Crystal  Symmetry  Case  Theory  Remark  Result
AgMnInTe3  Cm  (010) surface, ending in AgMnInTe3 over AgMnInTe3  r2SCAN+rVV10  -  sphere-integrated magnetic moment of the topmost manganese atoms 4.37 Bohr magnetons
schafarzikite-type ZnSb2O4  -  Zn-site vacancy, in the growth that favours it most  r2SCAN with HSE06 band edges  -  formation energy at the VBM for charge state -1 4.96 eV; formation energy at the VBM for charge state -2 6.13 eV
BiSrO3  C2/c, monoclinic  F-on-O substitution, site 8f at 0.08 0.23 0.06, in equilibrium with the phases into which the crystal would decompose  r2SCAN with HSE06 band edges  further charges may be stable  defect formation energy at mid-gap 0.83 eV
2H-WSe2  -  Nb-on-W substitution complexed with a W-site vacancy  HSE06  another spin is within 0.1 eV  total spin moment for q = 0 3 Bohr magnetons; total spin moment for q = -1 2 Bohr magnetons; total spin moment for q = -2 1 Bohr magnetons; total spin moment for q = -3 0 Bohr magnetons